At the vdW-DF level, MgAuSb (I-4m2) (under -2% of biaxial strain in the (001) plane) (remark: doubtful: it relaxed to a cell whose proportions differ from the given one's by over 8%) shows a DOS within ~0.4 eV of EF of 0.188 states/eV per atom.
At the HSE12s level, a neutral H interstitial in Zr4GeP2 (P21/m) (28-atom cell) shows a DOS within ~0.4 eV of EF of 0.365 states/eV per atom.
According to r2SCAN-L, a neutral vanadium interstitial in cubic vanadium trifluoride (Pm-3m) (calculated in a cell of 32 atoms) has a DOS within ~0.4 eV of EF of 0.688 states/eV per atom, a near-EF spin polarization of 100 %, a net spin magnetisation per cell of 21 μ_B and a maximum local spin moment of 2.851 μ_B.
At the r2SCAN level, a neutral Co vacancy defect in tetragonal Al5 Co1 (I4/mcm) (calculated in a cell of 24 atoms) shows a DOS within ~0.4 eV of EF of 0.315 states/eV per atom.